Crystal	Space group	Case	Functional	Remark	Result
Si(100)-(2×1), with one NH2 and one H on each dimer, and every NH2 on the same side of the row	-	reaction N-H* + AlMe3 → N-AlMe2* + CH4 (first ligand exchange), 1.18 nm² cell	transition-state theory on rev-vdW-DF2//r2SCAN+rVV10	r2SCAN+rVV10 missed its lab check on barriers	log10 of the rate constant of crossing the barrier in s⁻¹ (from the adsorbed state, 400 °C) 5.8
methylated amorphous SiO2 with 2.8 Si-CH3/nm² and 1.4 OH/nm² (model of SiOCH)	-	reaction O-[C3H9Si]* + RuCpEt(CO)2 → O-Ru(C5H5)(CO)2* + [C3H9Si]Et (RuCpEt(CO)2 = dicarbonyl(cyclopentadienyl)(ethyl)ruthenium) at a full inhibitor layer of (dimethylamino)trimethylsilane (bound by SiMe3(NMe2) + H* → SiC3H9* + C2H7N; 0.7 per nm²), 1.45 nm² cell, gas at 10 Pa	transition-state theory on rev-vdW-DF2//r2SCAN+rVV10	not checked against measurements; a higher saddle may lie on the way; a spectator ligand has slipped on or left its metal; one patch of a glass that a learned potential made; the slab may have a lower form; with estimated vibrations	log10 of the rate constant of the reaction from the adsorbed state in s⁻¹ (250 °C) -22.0
the gas-phase silylation Pt(MeCp)(CH3)3 + SiH4 → Pt(SiH3)(CH3)3 + MeCpH	-	MeCpH: 1-methylcyclopentadiene	PW6B95-D3(BJ)//ωB97X-D3(BJ)	not checked against measurements; a species has a lower, rearranged form	reaction enthalpy at 298 K 76.8 kJ/mol
gaseous Zr(OMe)3⁻	-	singlet, anion of: trimethoxozirconium	ωB97X-D3(BJ)	-	Hirshfeld charge on the Zr atom 0.09 e; Hirshfeld charge on each methoxo ligand -0.36 e
polar orthorhombic (Pca2_1) Hf0.5Zr0.5O2, Y on 3.12% of cation sites, Gd on 3.12% of cation sites, compensating O vacancies on 1.56% of O sites	-	stress-free, one quasi-random Hf15Zr15YGdO63 cell	r2SCAN+rVV10	-	mean static permittivity (at fixed strain) 22.9; static permittivity along the long axis a (at fixed strain) 20.0; static permittivity along b (at fixed strain) 24.1; static permittivity along the polar axis c (at fixed strain) 24.8
amorphous InGaZnO4	-	Zn atom (bonded to 5 O; 3.97 Å from the defect) at interstitial H (charge -1; as H on metal; nearest metals Ga at 1.6 Å, Ga at 2.6 Å, In at 2.7 Å, Zn at 2.9 Å and Ga at 3.0 Å)	HSE06 on r2SCAN geometries	such values missed their lab check; a learned potential made the glass; usually not the lowest form at this charge	quadrupole coupling C_Q of ⁶⁷Zn -25.9 MHz
amorphous indium gallium zinc oxide with an atomic ratio of In:Ga:Zn = 2:1:2	-	O atom (bonded to 3 In; 2.96 Å from the defect) at an O vacancy holding two H (charge 0; as two H on metals; the missing O was bonded to 2 In, 1 Ga and 1 Zn; nearest metals Zn at 1.9 Å, In at 2.2 Å, Ga at 2.3 Å, In at 2.6 Å and Zn at 3.1 Å)	HSE06 on r2SCAN geometries	such values missed their lab check; a learned potential made the glass; includes a lasting rearrangement of the glass	quadrupole coupling C_Q of ¹⁷O 6.01 MHz
polar o-phase (Pca21) ZrO2 (010) film with 6 layers of metal ions and vacuum on both sides	-	polar axis c, with 1 × (3 O replaced by 2 N) on each face per 27 Å² cell	HSE06 on r2SCAN+rVV10 geometries	not checked against measurements	surface energy (mean of both faces, relative to the crystal and free NH3 and H2O at 0 K) 4.42 J/m2; energy relative to the bulk monoclinic (P21/c) phase and free NH3 and H2O at 0 K 1296.9 meV per cation; energy of the crystal that it was cut from relative to the bulk monoclinic (P21/c) phase 62.7 meV per cation; energy change from the bare film (per 3 O replaced by 2 N, taking up NH3 and giving off H2O, negative if favorable) 4.485 eV; magnitude of the difference between its faces' vacuum levels 0.00 eV; change in ionisation energy from the bare film (from the bulk band edge, mean of both faces) -1.78 eV
GaAs	F-43m	interstitial Cu at the coherent twin boundary on (111), a rotation twin, charge +1	r2SCAN (VASP)	not checked against measurements; uncertain by about 0.005 eV from the potential step across the fault	segregation energy (on the lowest site in the fault, negative if bound, from the side of the polar fault on which the guest's energy is lower) -0.050 eV
N on O's site in amorphous In-Zn oxide (In:Zn = 1:1)	-	at an O site originally bonded to Zn at 1.95 Å, In at 2.07 Å, Zn at 2.08 Å, In at 2.14 Å	DD-PBE0	a learned potential made the glass; not checked against measurements, and a related check on crystals missed; one site in one model	reaction energy of filling the O vacancy (negative if favourable) (from ½N2, charge 0 when empty and -1 when filled, Fermi level at the conduction band minimum) 0.46 eV; reaction energy of filling the O vacancy (negative if favourable) (from ½N2, charge +2 when empty and -1 when filled, Fermi level at the conduction band minimum) -0.26 eV
bare NiAl(110)	-	Cl atom (bonded to Ni and 2 Al of the surface; one of 2 alike) of reacted Cl2 (split into 2 × Cl (on Al and Ni)), coverage 1.08 per nm²	r2SCAN+rVV10	other products may be lower	bond length Cl-Ni (to the surface) 2.36 Å; shortest bond length Cl-Al (to the surface) 2.38 Å; longest bond length Cl-Al (to the surface) 2.63 Å; height above the adsorbate-free surface's top heavy atom 1.8 Å
surface reaction CH3CH(CH3)CH3_ads → CH3C(CH3)CH3_ads + H_ads on single-crystal Ru(10-11)	-	-	harmonic transition-state theory on optB88-vdW//rev-vdW-DF2	the same calculation in rev-vdW-DF2 missed its lab check on barriers	log10 of the forward rate constant in s⁻¹ (200 °C) 5.4; log10 of the forward rate constant in s⁻¹ (300 °C) 6.6; log10 of the forward rate constant in s⁻¹ (400 °C) 7.4; log10 of the backward rate constant in s⁻¹ (300 °C, per site at unit coverages) 6.8; log10 of the reaction probability per collision from the gas (300 °C) -3.2
surface reaction RhH(CO)2_ads → Rh(CO)2_ads + H_ads on single-crystal Rh(111)	-	-	rev-vdW-DF2	-	Rh-H distance in the transition state (breaking bond) 2.43 Å; magnitude of the transition state's imaginary frequency (rigid slab) 508 cm-1; net Bader charge on the adsorbate in the transition state -0.46 e; zero-point correction to the forward barrier -0.05 eV
wurtzite CoO(0001) with 5.7 bridging OH per nm² (a model of cobalt's native oxide)	-	reaction [C2H3O2]* + Ru(EtCp)2 → EtCp* + [C2H3O2]Ru(EtCp)* (Ru(EtCp)2 = bis(ethylcyclopentadienyl)ruthenium) at a full inhibitor layer of acetic acid (bound by AcOH + OH* → C2H3O2* + H2O; 5.7 per nm²), 1.40 nm² cell, gas at 10 Pa	transition-state theory on rev-vdW-DF2//r2SCAN+rVV10	not checked against measurements; from a constrained structure, not a true saddle; the final products' energy is unknown; this method nearly closes the oxide's gap; with estimated vibrations	log10 of the net rate per site in s⁻¹, ignoring competing reactions (150 °C) -47.9; log10 of the net rate per site in s⁻¹, ignoring competing reactions (250 °C) -39.0; log10 of the net rate per site in s⁻¹, ignoring competing reactions (350 °C) -32.9
gas-phase dissociative ionization e⁻ + WOCl4(NHMe2) → WOCl3(NHMe2) + Cl⁺ + 2 e⁻	-	-	r2SCAN-D4//ωB97X-D3(BJ)	not checked against measurements	thermochemical threshold energy at 0 K 15.60 eV
clean RuAl(110) surface after uptake of 1.0 I atoms/nm²	-	reaction 1/2 I2(g) → I(surface), 1.00 nm² cell	RPBE//r2SCAN+rVV10	r2SCAN+rVV10 missed its lab check; its electronic state is in doubt; r2SCAN+rVV10's magnetism here may be an artefact	mean reaction energy (from zero up to this coverage) -1.65 eV
bond-scission step SiCl3N(C(CH3)(NCH(CH3)2))(CH(CH3)2)(ad) → Cl(ad) + SiCl2N(C(CH3)(NCH(CH3)2))(CH(CH3)2)(ad) on the Si-terminated (111) facet of CoSi2	-	-	r2SCAN+rVV10//rev-vdW-DF2	the same calculation in rev-vdW-DF2 missed its lab check; a lower, chelated state may have been missed	activation barrier from the adsorbed reactant 1.11 eV
H interstitial close to the Si(001)/HfO2 interface	-	0.6 Å into the Si from interface 1, the upper (001) face of Si against HfO2, bonded to 1 O at charge +1, bonded to 1 Hf + 1 Si at charge -1	TASK	one site in one model; a metastable level in HSE06; the same calculation in HSE06 missed its lab check	transition level above valence band of Si (0/-1) 0.21 eV
gas-phase dissociative electron attachment e⁻ + NsBu2 → CH3CHNCH(CH3)CH2CH3 + C2H5⁻	-	parent molecule: di-sec-butylaminyl radical	CCSD(T)//ωB97X-D3(BJ)	not checked against measurements	thermochemical threshold energy at 0 K 0.97 eV
the reaction Si2Cl6* → 2 SiCl3* on Co/Si-terminated CoSi(100)	-	-	rev-vdW-DF2	-	Si-Si distance in the transition state (breaking bond) 2.94 Å; magnitude of the transition state's imaginary frequency (rigid slab) 69 cm-1; net Bader charge on the adsorbate in the transition state -0.73 e; zero-point correction to the forward barrier -0.04 eV
solid molybdenum formation via MoCl5(g) + 5/2 CH3CH(CH3)OH(g) → Mo(s) + 5/2 CH3C(CH3)O(g) + 5 HCl(g)	-	-	rev-vdW-DF2	this method missed its lab check, putting depositions too far uphill	electronic reaction energy 2.50 eV; reaction free energy with each gas at 1 bar (200 °C) -0.86 eV; reaction free energy with each gas at 1 bar (300 °C) -1.43 eV; reaction free energy with each gas at 1 bar (400 °C) -2.01 eV
a-InGaO (In:Ga = 1:5)	-	O atom (bonded to 3 Ga; 3.32 Å from the defect) at interstitial H (charge +1; as a hydroxyl; nearest metals Ga at 2.4 Å, Ga at 2.5 Å, In at 2.5 Å, Ga at 2.8 Å and Ga at 2.9 Å)	r²SCAN	such values missed their lab check; a learned potential made the glass	quadrupole coupling C_Q of ¹⁷O 3.97 MHz; field-gradient asymmetry η 0.43
an N dangling bond (backed by three Ga) near the interface of Si3N4 on the polar faces of GaN	-	1.1 Å into the GaN from interface 2, the N face, (000-1), of GaN against Si3N4	HSE	one site in one model; shallow levels aren't counted	stable charge with the Fermi level at the VBM of GaN 0.00 e; stable charge with the Fermi level at the CBM of GaN -1 e
alpha-BeO	-	Si_Be, neutral	GGA-PBEsol	rough, as a distortion around the defect is nearly unstable	on-site force constant of Si (softest direction) 21.5 eV/Å²; on-site force constant of Si (intermediate direction) 26.0 eV/Å²; on-site force constant of Si (stiffest direction) 30.1 eV/Å²